Calculated properties

Compound & Symmetry & Case & Method & Remark & Total spin moment m_s of the cell [μ_B] & Largest local spin magnetic moment μ_spin [μ_B] \\
\hline
PtSSe & R-3m & vanadium incorporated on the Pt sublattice, 1-in-8 replacement & SOGGA11 & doubtful: the moment doesn't fit the electron count, so bands are partly filled on this k-mesh & 1.156 & 1.211 \\
Ga2SiS & I-42d & Ge incorporated on the Ga sublattice (Ge_Ga), 1-in-20 replacement & r2SCAN & - & 1 & 0.213 \\